DFT results

When CO2 in Pbcn is calculated with LDA, the ΔE relative to P42/mnm is 7.31 meV atom⁻¹.

When YSn2 in I41/amd is calculated with GGA-PBEsol, the mean density of states in a window of roughly ±0.2 eV centred on E_F is 0.475 states/eV per atom.

We ran LDA on Ba2HfTaO6 in P4/mmm and found that its calculated energy gap is 0.0 eV.

We ran GGA-PBEsol on IrPt2PdSi4 in Pm (-2.4% uniaxial strain along [001]) and found that its distance from iridium to the furthest atom in its first coordination sphere is 2.885 Å and its average transverse strain is 0.844 %.

We ran GGA-PBEsol on BeHgPbSe4 in I-4 and found that its formation enthalpy is -0.3 eV atom⁻¹.

When TaMoCr2C2 in Pm is calculated with GGA-PBEsol, the bulk modulus B_0 is 291 GPa.

When NaIn2LaP2 in P-3m1 is calculated with vdW-DF2, the mean density of states in a window of roughly ±0.2 eV centred on E_F is 0.527 states/eV per atom.

When HfSnSi4CGe5 in R3 is calculated with r²SCAN (remark: doubtful: it includes the strain energy of another functional's geometry), the formation enthalpy is 0.4 eV atom⁻¹.

When IrPt in I41/amd is calculated with PET-OMat-S (machine-learned potential), the formation enthalpy is 0.1 eV atom⁻¹.

When MoCoGaC in P-3m1 is calculated with HSE06, the calculated energy gap is 0.0 eV.

When Co7Au in Fm-3m is calculated with GGA-PBEsol, the mean density of states in a window of roughly ±0.2 eV centred on E_F is 1.196 states/eV per atom, the electron spin polarization in an energy window around E_F is -77.51 % and the maximum local spin moment is 1.636 Bohr magnetons.

We ran PET-OMAD-S (machine-learned potential) on Ta4V6GeSi in P-3m1 (-1% biaxial strain in the (0001) plane) and found that its cell volume per atom is 14 Å^3/atom.

We ran HSE06 on Bi2S2Se in Pnnm (remark: doubtful) and found that its CBM effective mass is 0.18 mₑ.

When Li2CdSiTe4 in I-42m is calculated with GGA-PBEsol, the minimum optical phonon frequency ω_min at the Γ point (imaginary modes negative) is 37.63 cm^-1.

We ran HSE12 on HfSnPtSe6 in R3 (at 2 GPa) and found that its calculated energy gap is 1.4 eV.

We ran r²SCAN on Cr5B3 in I4/mcm (+3.38% shear strain between [001] and [100]) and found that its mean density of states in a window of roughly ±0.4 eV centred on E_F is 0.748 states/eV per atom, its strain energy is 7.367 meV atom⁻¹ and its shearing stress is 7.680 GPa.

We ran GGA-PBEsol on Li2US3 in C2/m and found that its net magnetization is 0.3 μ_B/atom.

We ran MS-B86bl on ErHf2Ga4 in I4/mmm and found that its net magnetization is 0.4 μ_B/atom.

We ran rev-vdW-DF2 on TiAl3-type Pd3In in I4/mmm and found that its mean density of states in a window of roughly ±0.2 eV centred on E_F is 0.458 states/eV per atom and its mean magnitude of the group velocity on the Fermi surface is 5.764 10⁵ m/s.

When H4GeNCl3 in R3 (on the lattice of H4SnNCl3) is calculated with rev-vdW-DF2, the calculated direct band gap is 2.665 eV.

When Sn4TeS7 in P3m1 is calculated with rVV10, the minimum optical phonon frequency ω_min at the Γ point (imaginary modes negative) is 60.50 cm^-1.

When Zr2RuPt3Si4 in P-4m2 (at 10 GPa) is calculated with PET-OMAD-S (machine-learned potential), the cell volume per atom is 15 Å^3/atom.

When EuMg2 in P6/mmm is calculated with r²SCAN (remark: doubtful: it includes the strain energy of another functional's geometry), the formation enthalpy is -0.1 eV atom⁻¹.

When Ti4NbMo3Fe4 in P2/m is calculated with r²SCAN, the cell length a is 5.137 Å, the unit-cell edge length b is 5.143 Å, the c-axis length is 6.628 Å, the mass density is 7.544 g cm⁻³, the mean nearest-neighbour (NN) spacing is 2.547 Å and the cell angle beta (conventional cell) is 90.08 °.